According to r²SCAN+rVV10, Si₃B₂C₃S₂ (space group No. 156) has a density of 2.89 g/cm³, an energy above competing phases of 31 meV/atom and a cohesive energy of 6.00 eV/atom.

At the r²SCAN+rVV10 level, Cs₂AgAuBr₆ (space group No. 225) shows a density of 5.63 g/cm³, an energy above competing phases of 13 meV/atom, a cohesive energy of 2.79 eV/atom and a states at Fermi level of 0.23 per eV per atom.

At the r²SCAN+rVV10 level, potassium hexabromostannate (space group No. 162) shows a density of 3.52 g/cm³, an energy above competing phases of 116 meV/atom and a cohesive energy of 2.82 eV/atom. Experiment gives K2SnBr6 (phase not stated) a density of 3.783 g/cm³.

At the DFT-r2SCAN level, AgGaSiTe₄ (space group No. 82) shows a density of 5.33 g/cm³, an energy above competing phases of 6 meV/atom and a cohesive energy of 3.02 eV/atom.

At the DFT-r2SCAN level, BaSrPb2O6 (space group P21/m) shows a density of 7.97 g/cm³, an energy above competing phases of 12 meV/atom and a cohesive energy of 4.56 eV/atom.

According to DFT-r2SCAN, Pb3WO6 (space group Pc) has a density of 9.19 g/cm³, an energy above competing phases of 30 meV/atom and a cohesive energy of 5.07 eV/atom.

At the DFT-r2SCAN level, Sc₂CoRh (space group No. 225) shows a density of 6.48 g/cm³, a cohesive energy of 5.24 eV/atom and a states at Fermi level of 0.269 per eV per atom.

According to DFT-r2SCAN, La₂Fe₅Co₉Zn₃ (space group No. 160) has a density of 8.00 g/cm³, an energy above competing phases of 174 meV/atom, a cohesive energy of 4.16 eV/atom and a states at Fermi level of 0.63 per eV per atom.